MoSi2 in I4/mmm, No. 139, 0.2 at.% excess Mo / r2SCAN + dilute-defect thermodynamics (remark: this method missed its lab check on diffusion in compounds; a lower path may exist; may not be converged with the cell's size) / effective activation energy at 300 °C of diffusion by the Si antisite-vacancy pair, formation plus migration (along c): 19.72 eV / effective activation energy at 300 °C of diffusion by the Mo interstitial, formation plus migration (along c): 8.73 eV / effective activation energy at 300 °C of diffusion by the Si interstitial, formation plus migration (along c): 9.20 eV